Calculated properties

The reaction In-O + NH3 → In-NH2 + H-O of one molecule with one In-O bond in InGaZnO4 glass (at one 2.09 Å bond picked for a low transition state, with the attacked In bonded to 5 O, and the leaving O to 1 Zn and 2 In at angles of 93° and 132° to the bond, at the transition state) was studied in r²SCAN+rVV10 (remark: a learned potential made the glass; other bonds change too; a higher saddle may lie on the way), where its distance from the attacked In to the leaving O equals 4.36 Å, its distance from the attacked In to the molecule's N equals 2.07 Å, its distance from the molecule's N to the transferred H equals 1.33 Å and its distance from the leaving O to the transferred H equals 1.14 Å.
One impact of a neutral 25 eV Ar atom on clean Cu(110) (normal incidence, impact line 1.25 Å from a top Cu atom and 1.01 Å from another Cu atom 1.1 Å below the top, slab at 0 K) was studied in r²SCAN+rVV10 on r²SCAN geometries (remark: not checked against measurements; one trajectory, not a mean), where its lasting energy change (of the relaxed slab and whatever left it, at rest, over the untouched slab and the free projectile) equals 0.95 eV.